monoclinic HfO2 (P21/c), interstitial Au, net spin 1 μB at charge +2 and 0 μB at charge +1 by HSE06 (remark: one charge is never the lowest (negative U); the host also self-traps holes; such energies were too low in their lab check) -> vertical photoluminescence energy for hole capture at charge +1 0.34 eV, vertical hole photoionization energy of the defect in charge state +2 3.84 eV